Calculated properties

RbLaIn₄I₈ (I4̄, No. 82)
functional: r2SCAN+rVV10
shear modulus: 6 GPa

ZnGa₄Sb₄Te (P1, No. 1)
functional: r2SCAN+rVV10
density: 5.59 g/cm³
energy above competing phases: 38 meV/atom
cohesive energy: 2.98 eV/atom

D03 Ta₃W
functional: Eliashberg theory (on r2SCAN's linear response, with PBEsol's spin-orbit correction)
coherence length without defects in r2SCAN, with any correction for spin-orbit coupling: 185 nm
product of λ and the phonons' mean square energy in r2SCAN, with any correction for spin-orbit coupling: 158 meV²
logarithmic mean energy of the phonons that couple in r2SCAN, with any correction for spin-orbit coupling: 13.9 meV

KHg₂NbMo₂Te₂Se₄ (Cm, No. 8)
functional: r2SCAN+rVV10
net moment: 0.00 μB per atom